formula	space group	case	theory	remark	result
amorphous In-Ga-Zn oxide (In:Ga:Zn = 2:1:2)	-	O atom (bonded to 1 Ga and 3 Zn; 2.48 Å from the defect) at an O vacancy (charge +2; the missing O was bonded to 1 Ga and 3 Zn; nearest metals Ga at 2.1 Å, Zn at 2.2 Å, Zn at 2.3 Å, Zn at 2.7 Å and Zn at 3.2 Å)	r2SCAN	not checked against measurements; a learned potential made the glass; includes a lasting rearrangement of the glass; without the cell's charged background, about 0.2 eV higher per unit of positive charge; with the core hole its sign may differ	initial-state ΔBE(O 1s) vs. the O mean in the defect-free film 0.83 eV; O 1s BE shift (initial state only, same atom, defective minus pristine) 0.59 eV
I in place of one Si atom 0.5 Å below the Si-terminated tetragonal MoSi2(112) surface	-	I relaxes off the site	rev-vdW-DF2	this method missed its lab check on pure metals	substitution energy of I for Si (I referenced to gas-phase HI minus ½ H2, Si to solid Si) -0.67 eV; ΔE_seg (this site minus the equivalent site at 4.4 Å depth) -4.26 eV
In-Ga-Zn oxide (amorphous, 10:1:1 metal atomic ratio)	-	O atom (bonded to 3 In and 1 Zn; to 2 In and 1 Zn without the defect; 3.26 Å from the defect) at an O vacancy holding two H (charge 0; as two H on metals; the missing O was bonded to 3 In and 1 Zn; nearest metals In at 2.1 Å, In at 2.2 Å, Zn at 2.3 Å, In at 3.1 Å and In at 3.2 Å)	HSE06 on r2SCAN geometries	such values missed their lab check; a learned potential made the glass	¹⁷O NMR quadrupolar coupling parameter C_Q 2.70 MHz
hydroxylated low-quartz SiO2(0001) with 9.7 geminal Si-OH per nm²	-	etch step (*O)2Si(OH)2 + HI(g) → (*O)2SiI(OH) + H2O(g) (HI replacing OH), periodic surface cell, 1.44 nm² in area	ωB97M-V//r2SCAN+rVV10 with a CCSD(T) cluster correction	r2SCAN+rVV10 missed its lab check on barriers; a higher saddle may lie on the way; the saddle covers only a later part of the step; the saddle covers only part of the step	barrier for the reverse step, starting from the adsorbed products 0.74 eV
TiC	Fm-3m, no. 225	Ni dissolved, rich conditions defined by equilibrium with the elemental solids or by vacancy formation energies falling to zero, other intermetallic or compound phases disregarded	PBEsol on r2SCAN geometries	not checked against measurements	activation energy for interstitial diffusion at equilibrium under Ti-rich conditions, referenced to the most stable site 3.73 eV; activation energy for interstitial diffusion at equilibrium under C-rich conditions, referenced to the most stable site 3.58 eV
zinc-blende SiGe	-	Zn(i), ordered alloy, total magnetic moment 0 μB for q = +2 and 1 μB for q = +1	HSE06	such values missed their lab check	E_rel (q = +2, from the q = +1 geometry) 0.01 eV; SHR in charge state +2, from the geometry of charge state +1 0.53; effective phonon energy ħΩ in charge state +2, along the +2/+1 configuration coordinate 26 meV; E_rel (q = +1, from the q = +2 geometry) 0.01 eV; SHR in charge state +1, from the geometry of charge state +2 0.53; effective phonon energy ħΩ in charge state +1, along the +2/+1 configuration coordinate 25 meV
CH2CNH(a) → CH2CN(a) + H(a) on the Cu(111) facet	-	-	RPBE//rev-vdW-DF2	the reactant is unbound in this method, so this means little	Ea from the adsorbed reactant 0.52 eV
amorphous-phase In2O3	-	O atom (neighbours In at 2.04 Å (which has 5 O), In at 2.07 Å (5 O), In at 2.16 Å (5 O); 2.89 Å from the defect) at an O vacancy (charge 0; the missing O was bonded to 4 In; nearest metals In at 1.6 Å, In at 2.1 Å, In at 2.1 Å and In at 2.7 Å)	r2SCAN	such values missed their lab check; a learned potential made the glass; it may ionize in a larger cell	¹⁷O NMR quadrupolar coupling parameter C_Q 4.22 MHz; quadrupole asymmetry parameter η 0.17
In-Ga-Zn oxide (amorphous, 1:1:4 metal atomic ratio)	-	Zn atom (bonded to 4 O; to 5 O without the defect; 3.33 Å from the defect) at an O vacancy (charge +2; the missing O was bonded to 4 Zn; nearest metals Zn at 2.0 Å, Zn at 2.1 Å, Zn at 2.2 Å, Zn at 2.8 Å and Zn at 3.3 Å)	HSE06 on r2SCAN geometries	such values missed their lab check; a learned potential made the glass	C_Q(⁶⁷Zn) 45.2 MHz
Co	P6_3/mmc, no. 194	cleavage along a (0001) plane doped with Zr at Co sites, Zr areal density 4.78 nm⁻², i.e. 1 per 4 in-plane primitive cells, uncharged cell, interlayer spacing 1.98 Å at the cut	RPBE on rescaled PBEsol geometries	the same calculation in PBEsol missed its lab check	change in relaxed ideal work of fracture per Zr atom (energy at the new surface minus that in the bulk, negative if embrittling) -0.94 eV; relative change in relaxed cleavage energy compared with the pristine crystal -18.0 %
molybdenite (MoS2)	P6_3/mmc, no. 194	Na(Mo)	DD-RSH-CAM	-	transition level ε(0/-) measured from the VBM 0.13 eV; transition level ε(0/-) measured down from the CBM 1.33 eV
polar orthorhombic HfO2 (space group Pca2_1) with 6.25% of the cations replaced by La and 3.12% by Mo	-	stress-free, single Hf29La2MoO64 special quasirandom structure, collective polarization reversal through the nonpolar tetragonal intermediate	HSE06 on r2SCAN+rVV10 geometries	-	calculated band gap (at the transition state) 3.5 eV